Simulation summary

compound; symmetry; method; remark; hole effective mass mh* harmonically averaged over directions [m₀]
NbTl2IO6; #160; mBJ; -; 1.006
AlGa3S4; C2; GGA-PBEsol; -; 0.554
PbZn3O4; P-4m2; revTPSS; -; 1.382
Mg2AsSbO6; #148; r²SCAN; -; 1.206
Y2BaO4; #63; SCAN+rVV10; doubtful; 2.604
Al4GaP2As3; #44; SOGGA; -; 0.262
TaGaO4; #12; r²SCAN; doubtful; 2.636
Mg2CdS2Se; #160; r²SCAN; -; 0.486